Simulation summary

compound & space group & method & remark & energy per atom referenced to the P3221 structure [meV/atom] \\
\hline
alpha-cristobalite SiO2 & P41212 & DFT (PBEsol) & doubtful: it includes the strain energy of another functional's geometry & -1.71 \\
beta-quartz GeO2 & P6222 & DFT (PBEsol) & - & 74.18 \\
t-elemental selenium & - & PBE+D3(BJ) & - & 0.00 \\